When tetragonal Al$_5$N$_4$Sb in I$\bar{4}$m2, No. 119 is calculated with r2SCAN, the atomic volume is 14 Å³/atom.
We ran HSE06+D3 on H3SBr in R3m (+3% uniaxial strain along [1-100]) and found that its atomic volume is 16 Å³/atom.